Calculated properties

crystal & symmetry & system & functional & remark & result \\
\hline
tetragonal KNi$_2$Se$_2$ & I4/mmm, tetragonal & +2.4% (001) biaxial strain, out-of-plane dimension fixed & LAK & - & density of states within about 0.2 eV of the Fermi level 1.096 states/eV per atom \\
Na2Al2SiSb & P4mm & on the lattice of Na2Al2SiGe & revTPSS & doubtful & density of states within about 0.2 eV of the Fermi level 0.298 states/eV per atom \\
Ni2AlAs & Pmn21 & - & DFT-LDA & - & density of states within about 0.2 eV of the Fermi level 0.284 states/eV per atom \\
rhombohedral CdSnSb$_2$ & R3m, rhombohedral & - & DFT (PBE) & - & density of states within about 0.2 eV of the Fermi level 0.243 states/eV per atom; mean Fermi velocity 4.286 10⁵ m/s; shear modulus (Hill average) 12.51 GPa; Young's modulus (Hill average) 33.51 GPa; elastic constant C11 56.40 GPa; elastic constant C12 33.38 GPa \\
cubic ordered Ta$_{0.5}$Nb$_{0.5}$Co$_2$ & F$\bar{4}$3m, cubic & - & DFT (PBE) & - & density of states within about 0.2 eV of the Fermi level 1.526 states/eV per atom; spin polarisation near the Fermi level -11.14 %; largest spin moment on one atom 0.251 μB \\
hexagonal Co$_4$GePt & P$\bar{6}$m2, hexagonal & fixed Co$_4$GeSi cell & DFT (PBE) & - & density of states within about 0.2 eV of the Fermi level 1.118 states/eV per atom; spin polarisation near the Fermi level -47.07 %; largest spin moment on one atom 1.522 μB \\
tetragonal PbSiGe$_2$ & P$\bar{4}$m2, tetragonal & fixed SnSiGe$_2$ cell & DFT (PBEsol) & doubtful & density of states within about 0.2 eV of the Fermi level 0.088 states/eV per atom \\
AgInBi & Imm2 & +2% uniaxial strain along [010], other dimensions held & DFT (PBEsol) & - & density of states within about 0.2 eV of the Fermi level 0.436 states/eV per atom; mean Fermi velocity 9.317 10⁵ m/s; uniaxial stress, positive in tension 1.380 GPa \\
trigonal WSiC$_2$ & P3m1, trigonal & - & DFT (PBEsol) & - & density of states within about 0.2 eV of the Fermi level 0.388 states/eV per atom; shear modulus (Hill average) 79.44 GPa; Young's modulus (Hill average) 215.0 GPa; elastic constant C11 400.0 GPa; elastic constant C12 147.2 GPa; elastic constant C13 147.8 GPa \\
trigonal Ge$_2$V$_2$Te$_5$ & P$\bar{3}$m1, trigonal & - & r2SCAN meta-GGA & - & density of states within about 0.2 eV of the Fermi level 0.655 states/eV per atom; spin polarisation near the Fermi level 91.47 %; largest spin moment on one atom 2.285 μB \\
SrPt2As2 & P4/nmm & - & DFT (PBE) & - & density of states within about 0.2 eV of the Fermi level 0.555 states/eV per atom \\
monoclinic ZrTi$_3$Si$_3$Ge & Pm, monoclinic & (001)-plane biaxial strain: -2.4% & r2SCAN+rVV10 & - & density of states within about 0.2 eV of the Fermi level 0.289 states/eV per atom \\